First-principles data

1. ordered Cs₁.₅Rb₀.₅Se₃ (Cm, no. 8): rSCAN (remark: doubtful: it includes the strain energy of another functional's geometry) formation energy per atom -0.9 eV/atom
2. Ge₃IrLa (I4mm, no. 107), neutral iridium-on-germanium antisite (Ir_Ge) (4-fold site), supercell size: 25 atoms: TPSS electronic DOS in a window of about ±0.4 eV centered on the Fermi energy 0.346 states/eV per atom
3. Al₃As₂In₃Sb₄ (Cm, no. 8): PBEsol theoretical density 4.976 g/cm³, ⟨dNN⟩ 2.625 angstrom, lattice parameter along the a axis 16.23 angstrom, b 4.353 angstrom, length of lattice vector c 10.43 angstrom, cell angle beta (conventional cell) 105.8 °
4. BaCdFSb(100) (P4/nmm, no. 129), 4.6 Å thick layer: HSE06@PBE EA 2.7 eV
5. Te(0001) (P3₁21, no. 152), 6.0 Å thick layer: SCAN ionization potential 5.7 eV [expt.: Te (P3121): ionisation energy 4.9 eV (sum of gap and electron affinity)]
6. HfN₂W (P3, no. 143), neutral tungsten vacancy (V_W) (6-fold site), relative to the pure elements, supercell of 36 atoms: r2SCAN+rVV10 (remark: doubtful: it includes the strain energy of another functional's geometry) defect formation enthalpy ΔHf 3.1 eV
7. ordered W₀.₅Mo₀.₅Al₅ (P312, no. 149), lead-for-aluminum substitution (Pb_Al) (site 1 of 5), 10% Pb substitution: LDA electronic DOS in a window of about ±0.4 eV centered on the Fermi energy 0.267 states/eV per atom
8. CoNi(001) (Pmmn, no. 59), 17.1 Å thick layer: PBEsol ⟨dNN⟩ 2.400 angstrom, slab thickness d between the centres of the outermost atoms 16.15 angstrom, shortest nearest-neighbor distance 2.336 angstrom